| Crystal | Symmetry | Functional | Density of states N(E) averaged over approximately EF ± 0.2 eV [states/eV per atom] |
|---|---|---|---|
| Al5 Ru2 Ti1 | Cm, monoclinic | TM | 0.579 |